Q: What does HISS give for N_O in low-density a-InGaZnO4 (5.24 g/cm³) (at an O site originally bonded to Ga at 1.86 Å, Ga at 1.90 Å, Zn at 2.03 Å, Zn at 2.27 Å) (remark: a learned potential made the glass; not checked against measurements, and a related check on crystals missed; a single hole may be bound too weakly; one site in one model)?
A: The (-/0) defect level below the bottom of the conduction band is 1.63 eV and the (-/0) defect level above the top of the valence band is 1.72 eV.